Simulation summary

Ge3Si2 (space group Imm2, #44); DFT (PBEsol) (remark: without LO-TO splitting); highest zone-center phonon: 468 cm-1
TiGeO4 (space group Cmmm, #65), same cell size and shape as HfGeO4; DFT (LDA) (remark: without LO-TO splitting); highest zone-center phonon: 702 cm-1